{"formula": "cubic CoSi", "sg": "P213", "case": "substitutional Mn impurity at the Si site (Mn_Si)", "xc": "RPBE + defect scattering theory", "remark": "not checked against measurements; only the initial slope, as a whole at.% may add far less; the functionals differ widely", "residual resistivity increase per at.% of defects, dilute limit [μΩ cm per at.%]": 330}
{"formula": "Pd_2 on Si(111):CH3, one CH3 per outermost Si atom", "case": "lowest form found, unreacted with the surface", "xc": "PBEsol", "remark": "the same calculation in r2SCAN+rVV10 missed its lab check; an atom lies within the surface; a lower flat form between the capping groups may have been missed; a much lower form may have been missed; rests on an intact structure that is metastable against reacting with the surface; a lower structure may have been missed; a cluster reacted with the surface in this method; the heaped form may be barely stable, or a saddle", "energy per atom relative to the bulk metal [eV]": 2.33, "per-atom atomisation energy of the adsorbed cluster into gas-phase atoms, leaving the clean slab [eV]": 2.12}
{"formula": "monoclinic (P21/c) ZrO2 with Si on 12.5% of the cation sites, with the dopants filling adjacent cation planes in turn, normal to the polar phase's a axis", "case": "stress-free, Zr28Si4O64 cell", "xc": "PBEsol", "remark": "not checked against measurements", "total energy difference with respect to the polar Pca2_1 polymorph [meV per formula unit]": -24.6}
{"formula": "monoclinic ordered In0.125Al0.875N", "sg": "Cm", "case": "substitutional Ni impurity at the Al site (Ni_Al), an ordered alloy, on the 2a site with 4 N neighbours at a mean 1.91 Å", "xc": "HSE06", "remark": "less sure for a partly filled d or f shell; a charge may not be stable; the host's gap may be too narrow; this method missed its lab check", "(2−/−) defect level above the top of the valence band [eV]": 4.37, "(2−/−) defect level below the bottom of the conduction band [eV]": 0.18}